DFT results

Compound; Symmetry; System; Method; Remark; Result
orthorhombic RuB₂; -; (100) facet, 4.3 Å thick layer; DFT (r2SCAN); -; "average nearest-neighbour interatomic distance 1.862 Å; vertical distance between the film's topmost and bottommost nuclei 2.689 Å; min. internuclear distance 1.709 Å"
MnP-type PtGe; #62; (100) facet, 11.6 Å thick layer; DFT (PBE); -; "average nearest-neighbour interatomic distance 2.505 Å; vertical distance between the film's topmost and bottommost nuclei 10.82 Å; min. internuclear distance 2.463 Å"
CuNiRu₂; #166; (112̄0) facet, 7.8 Å thick layer; DFT (PBEsol); -; "average nearest-neighbour interatomic distance 2.474 Å; vertical distance between the film's topmost and bottommost nuclei 6.333 Å; min. internuclear distance 2.427 Å"
C11b NbSi₂; -; (100) facet, 6.6 Å thick layer; DFT (PBE); -; "average nearest-neighbour interatomic distance 2.557 Å; vertical distance between the film's topmost and bottommost nuclei 4.717 Å; min. internuclear distance 2.526 Å"
ZrHfN₂; #187; (112̄0) facet, 7.9 Å thick layer; DFT (PBEsol); -; "average nearest-neighbour interatomic distance 2.155 Å; vertical distance between the film's topmost and bottommost nuclei 6.274 Å; min. internuclear distance 2.065 Å"
HgTe; F-43m; (110) surface, 9.2 Å film; DFT (PBEsol); -; "average nearest-neighbour interatomic distance 2.761 Å; vertical distance between the film's topmost and bottommost nuclei 7.415 Å; min. internuclear distance 2.754 Å"
PtMnAs; #216; (110) facet, 8.4 Å thick layer; DFT (PBEsol); -; "average nearest-neighbour interatomic distance 2.510 Å; vertical distance between the film's topmost and bottommost nuclei 6.448 Å; min. internuclear distance 2.461 Å"
SiGeO₄; #109; (110) facet, 6.5 Å thick layer; DFT (r2SCAN); -; "average nearest-neighbour interatomic distance 1.757 Å; vertical distance between the film's topmost and bottommost nuclei 6.170 Å; min. internuclear distance 1.695 Å"
L10 FePt; #123; (110) facet, 3.8 Å thick layer; DFT (PBEsol); -; "average nearest-neighbour interatomic distance 2.551 Å; vertical distance between the film's topmost and bottommost nuclei 1.864 Å; min. internuclear distance 2.536 Å"
BiSbI₆; #146; 2D form, 1-layer slab; PBE+D3(BJ); -; "average nearest-neighbour interatomic distance 3.045 Å; distance between the outermost atomic planes 3.610 Å; a 7.475 Å"
Ga₅PAs₄; #160; (112̄0) facet, 4.0 Å thick layer; DFT (PBE); -; "average nearest-neighbour interatomic distance 2.395 Å; vertical distance between the film's topmost and bottommost nuclei 2.574 Å; min. internuclear distance 2.311 Å"
NiCo₂Ir; #11; (100) facet, 5.1 Å thick layer; DFT (PBE); -; "average nearest-neighbour interatomic distance 2.415 Å; vertical distance between the film's topmost and bottommost nuclei 3.727 Å; min. internuclear distance 2.367 Å"
CrTiSb₂; #164; (112̄0) facet, 4.0 Å thick layer; DFT (PBEsol); -; "average nearest-neighbour interatomic distance 2.665 Å; vertical distance between the film's topmost and bottommost nuclei 2.881 Å; min. internuclear distance 2.647 Å"
Au₂Y₃; -; (100)-cut slab, approximately 8 Å thick, with Pt on the outermost Au sites; DFT (PBEsol); -; "average nearest-neighbour interatomic distance 2.828 Å; distance between the outermost atomic planes 6.619 Å; nearest-neighbour separation between a substitutional atom and the host film 2.797 Å"
WMo2; -; (010) film, about 9 Å thick ({110} on the underlying cubic axes), with Ta for the outermost Mo; DFT (PBEsol); -; "average nearest-neighbour interatomic distance 2.685 Å; distance between the outermost atomic planes 6.692 Å; nearest-neighbour separation between a substitutional atom and the host film 2.681 Å"
AuCuAl4; Cmme; (110) surface, 8.8 Å film; DFT (PBEsol); -; "average nearest-neighbour interatomic distance 2.509 Å; vertical distance between the film's topmost and bottommost nuclei 7.236 Å; min. internuclear distance 2.405 Å"
LaC₂; -; (001)-cut slab, approximately 13 Å thick, with Si on the outermost C sites; DFT (PBEsol); -; "average nearest-neighbour interatomic distance 1.877 Å; distance between the outermost atomic planes 12.44 Å; nearest-neighbour separation between a substitutional atom and the host film 1.784 Å"
B27 FeB; -; (001) facet, 6.0 Å thick layer; DFT (PBE); -; "average nearest-neighbour interatomic distance 1.902 Å; vertical distance between the film's topmost and bottommost nuclei 4.929 Å; min. internuclear distance 1.671 Å"
AgGaSbCl; R3m; (11-20) surface, 6.5 Å film; DFT (PBE); -; "average nearest-neighbour interatomic distance 2.518 Å; vertical distance between the film's topmost and bottommost nuclei 5.089 Å; min. internuclear distance 2.323 Å"
ZrHfS₄; #11; (010) facet, 7.5 Å thick layer; DFT (PBEsol); -; "average nearest-neighbour interatomic distance 2.429 Å; vertical distance between the film's topmost and bottommost nuclei 6.678 Å; min. internuclear distance 2.366 Å"
YSc2InN4; I4/mmm; (100) surface, 9.3 Å film; DFT (PBEsol); -; "average nearest-neighbour interatomic distance 2.221 Å; vertical distance between the film's topmost and bottommost nuclei 7.184 Å; min. internuclear distance 2.145 Å"
SiO₂; #33; (010) facet, 7.1 Å thick layer; DFT (PBE); -; "average nearest-neighbour interatomic distance 1.589 Å; vertical distance between the film's topmost and bottommost nuclei 6.134 Å; min. internuclear distance 1.524 Å"
FeB-type TiSi; #62; (001) facet, 10.0 Å thick layer; DFT (PBE); -; "average nearest-neighbour interatomic distance 2.468 Å; vertical distance between the film's topmost and bottommost nuclei 9.195 Å; min. internuclear distance 2.381 Å"
PtTe; #166; 2D form, 3-layer-thick film; rev-vdW-DF2; -; "average nearest-neighbour interatomic distance 2.622 Å; distance between the outermost atomic planes 17.37 Å; mean layer spacing 6.696 Å"
RhAl3; P4/mmm; (110) surface, 4.0 Å film; DFT (PBE); -; "average nearest-neighbour interatomic distance 2.597 Å; vertical distance between the film's topmost and bottommost nuclei 2.051 Å; min. internuclear distance 2.539 Å"
SnCu₂Ag; #59; (100) facet, 6.6 Å thick layer; DFT (PBEsol); -; "average nearest-neighbour interatomic distance 2.668 Å; vertical distance between the film's topmost and bottommost nuclei 4.880 Å; min. internuclear distance 2.562 Å"
ZrTiS4; P21/m; (010) surface, 7.5 Å film; DFT (PBE); -; "average nearest-neighbour interatomic distance 2.336 Å; vertical distance between the film's topmost and bottommost nuclei 7.237 Å; min. internuclear distance 2.225 Å"
PtZrSb₂Br₂; #6; 2D form, 1-layer slab; rVV10; doubtful: the cells may differ in a second way, such as a distortion that only some of them made, so their differences needn't come from the stated change; "average nearest-neighbour interatomic distance 2.719 Å; distance between the outermost atomic planes 4.920 Å; a 3.591 Å; unit cell dimension b 6.156 Å"
beta-Ga₂O₃; #12; (100) facet, 17.9 Å thick layer; DFT (PBEsol); -; "average nearest-neighbour interatomic distance 1.868 Å; vertical distance between the film's topmost and bottommost nuclei 16.07 Å; min. internuclear distance 1.831 Å"
SnGeSb2; R3m; (11-20) surface, 7.3 Å film; DFT (PBEsol); -; "average nearest-neighbour interatomic distance 2.711 Å; vertical distance between the film's topmost and bottommost nuclei 5.034 Å; min. internuclear distance 2.608 Å"
In₂Sc₃N₅; #139; (110) facet, 9.1 Å thick layer; DFT (PBEsol); -; "average nearest-neighbour interatomic distance 2.205 Å; vertical distance between the film's topmost and bottommost nuclei 6.936 Å; min. internuclear distance 2.146 Å"
Ga₄In₂Au₃; #164; (101̄0) facet, 7.7 Å thick layer; DFT (PBEsol); -; "average nearest-neighbour interatomic distance 2.620 Å; vertical distance between the film's topmost and bottommost nuclei 6.576 Å; min. internuclear distance 2.545 Å"